Simulation summary

PtSeTe (space group P3m1, No. 156) by DFT (LDA) → electronic DOS in a window of about ±0.2 eV centered on the Fermi energy 0.341 states/eV per atom, average Fermi velocity 5.307 10⁵ m/s
SrRu2Ge2 (space group I4/mmm) by PET-OMat-S (machine-learned potential) → volume per atom 20 Å3/atom
LaCuCoP₂ (space group I4̄m2, No. 119) by DFT (LDA) → electronic DOS in a window of about ±0.2 eV centered on the Fermi energy 0.610 states/eV per atom
Hf₅MoRu₄ (space group P4/mmm, No. 123), (101) face, 9.5 Å thick layer by DFT-PBEsol → work function Φ 3.8 eV
CaY2O2 (space group I4/mmm), (100) surface, 9.7 Å film by DFT (LDA) (remark: doubtful) → electronic DOS in a window of about ±0.2 eV centered on the Fermi energy 0.639 states/eV per atom
AuInSn (space group F-43m), neutral He interstitial, 24-atom cell by DFT-HSE06 (remark: doubtful) → electronic DOS in a window of about ±0.4 eV centered on the Fermi energy 0.254 states/eV per atom
L12-ordered CoPt₃, Pd substitutional on Co (Pd_{Co}), on 1 of 8 sublattice sites by r2SCAN+rVV10 → ΔE_sub 0.3 eV
Ru₄CuAl₅ (space group P4/m, No. 83) by DFT-PBEsol → bulk modulus K 198 GPa